Compound & Symmetry & System & Method & Density of states within about 0.2 eV of the Fermi level [states/eV per atom] & Spin polarisation near the Fermi level [%] & Largest spin moment on one atom [μB] & Energy relative to the unstrained cell [meV/atom] & Uniaxial stress, positive in tension [GPa] \\
\hline
tetragonal InRh₂Pu₂ & P4/mbm & +2.4% uniaxial strain along [100] & PBEsol & 2.722 & 82.52 & 4.565 & 2.471 & 1.657 \\